{"formula": "Co2 La1 Ru1", "sg": "#12", "xc": "SevenNet-0 (machine-learned potential)", "volume [Å³ per atom]": 18}
{"formula": "Cu2 Hf1", "sg": "#191", "case": "(0001) biaxial strain, ε = +0.75%", "xc": "r2SCAN+SOC", "volume [Å³ per atom]": 15}
{"formula": "Bi2 Ca2 O2 Pb3", "sg": "#115", "xc": "vdW-DF-cx", "remark": "without LO-TO splitting", "highest zone-center phonon frequency [cm⁻¹]": 310}
{"formula": "Cd1 Na2 Se1 Si1 Te3", "sg": "#8", "xc": "r2SCAN", "mean distance from the Na site to its 4 nearest neighbours [Å]": 3.106}
{"formula": "K1 Li1 Na1 Se4 V1", "sg": "#82", "xc": "MVS", "calculated band gap [eV]": 1.2}
{"formula": "α-PbO2-type germanium(IV) oxide", "sg": "#60", "case": "(001) biaxial strain, ε = -0.75%", "xc": "r2SCAN", "remark": "without LO-TO splitting", "highest zone-center phonon frequency [cm⁻¹]": 836, "expt.": "unstrained GeO2 (rutile, P42/mnm): highest zone-centre phonon 870 cm⁻¹ (B2g Raman)"}
{"formula": "Fe5 Hf1", "sg": "#216", "case": "+1.2% [110] uniaxial strain", "xc": "LDA", "density of states within about 0.2 eV of the Fermi level [states/eV per atom]": 0.989, "spin polarisation near the Fermi level [%]": -24.04, "largest spin moment on one atom [μB]": 2.764}
{"formula": "Mg1 N1 Zr3", "sg": "#47", "case": "(100) biaxial strain, ε = -2.4%", "xc": "r2SCAN", "density of states within about 0.2 eV of the Fermi level [states/eV per atom]": 0.482, "energy relative to the unstrained cell [meV/atom]": 17.86, "mean in-plane stress, positive in tension [GPa]": -6.508}
{"formula": "At3 Cs2 K1", "sg": "#164", "xc": "PBEsol", "volume [Å³ per atom]": 55}
{"formula": "Ag2 I4 Se1", "sg": "#87", "xc": "MACE-MPA-0 (machine-learned potential)", "remark": "without LO-TO splitting", "highest zone-center phonon frequency [cm⁻¹]": 132}
{"formula": "Au1 Rh1 Zr1", "sg": "#107", "xc": "r2SCAN", "lowest optical phonon at the zone centre (negative if imaginary) [cm⁻¹]": 111.0}
{"formula": "Al1 In2 N1 P2", "sg": "#156", "xc": "rSCAN", "formation energy [eV per atom]": -0.4}
{"formula": "Be4Te3Se", "sg": "Amm2", "xc": "r2SCAN+D3(BJ)-ATM", "volume [Å³ per atom]": 22}
{"formula": "Ba2Ag5BiS6", "sg": "C2/m", "xc": "optB86b-vdW", "remark": "doubtful: it includes the strain energy of another functional's geometry", "formation energy [eV per atom]": -0.8}
{"formula": "Ag1 Mg2 Pt1 Sb2", "sg": "#115", "xc": "r2SCAN-L", "density of states within about 0.4 eV of the Fermi level [states/eV per atom]": 0.261, "energy of mixing from MgPtSb and MgAgSb in the F-43m structure [meV/atom]": -7.831}
{"formula": "B1 Ba1 La1 S4", "sg": "#12", "xc": "HSE06", "calculated smallest direct gap [eV]": 2.993}